Within DFT-PBEsol, Zr<sub>4</sub>Ir<sub>4</sub>FeCoNi<sub>2</sub>Al<sub>4</sub> (I-42m) is found to have an energy of mixing from Zr2Ir2CoNiAl2 and Zr2Ir2FeNiAl2 in the P-4m2 structure of -0.684 meV/atom.